[hybrid DFT (HSE06)] cubic diindium trioxide, substitutional B on the O site (B_O), relaxed off-site B, interstitial–vacancy-like configuration, defect charge +5: shortest B–O distance among the neighbors of B and of its initial site = 1.47 Å, stretching constant k(B–O) for the nearest O among atoms neighboring B or its starting site = 13.2 eV/Å², distance r(B–O) to the 2nd nearest of the O atoms adjacent to B or to its site before relaxation = 1.47 Å, B–O stretching force constant for the 2nd nearest O atom among the neighbors of B and of its initial site = 12.4 eV/Å², distance r(B–O) to the 3rd nearest of the O atoms adjacent to B or to its site before relaxation = 1.50 Å, B–O bond-stretching force constant (3rd closest O atom among the neighbours of B and of its original site) = 9.4 eV/Å²